Computed values

## short-circuited TaN(111)/ZnO(0001)/TaN(111) capacitor with a wurtzite film and N-terminated electrodes, abrupt monodomain MFM stack, film of 8 cation layers, rs-TaN strained to its lattice, layers numbered from tail to head of P
r2SCAN+rVV10 results
remark: not checked against measurements; an electrode reconstructed
PDOS of cation plane 7 at the Fermi level: 0.0048 per eV per cation
PDOS of cation plane 8 at the Fermi level: 0.041 per eV per cation

## amorphous In-Zn oxide (In:Zn = 1:1), O atom (bonded to 2 In and 2 Zn; 3.15 Å from the defect) at interstitial H (charge -1; as H on metal; nearest metals In at 1.7 Å, In at 1.9 Å, In at 2.7 Å, In at 2.8 Å and In at 3.4 Å)
r2SCAN results
remark: such values missed their lab check; a learned potential made the glass; usually not the lowest form at this charge
¹⁷O quadrupolar coupling constant C_Q: -3.23 MHz
η (EFG): 0.67

## a-InGaO (In:Ga = 1:1), Ga atom (bonded to 5 O; 3.51 Å from the defect) at an O vacancy (charge 0; the missing O was bonded to 3 In and 1 Ga; nearest metals Ga at 1.7 Å, In at 2.0 Å, In at 2.5 Å, In at 2.7 Å and In at 3.2 Å)
HSE06 on r2SCAN geometries results
remark: such values missed their lab check; a learned potential made the glass; it may ionize in a larger cell
⁷¹Ga quadrupolar coupling constant C_Q: 18.7 MHz

## wz-AlN with a cation-site In concentration of 16.7%, (0001) film, -2% epitaxial strain, one Al40In8N48 SQS supercell
PBEsol results
remark: the same calculation in r2SCAN+rVV10 missed its lab check
ε_∞ perpendicular to c: 4.92
ε_zz^∞ (z ∥ c): 5.23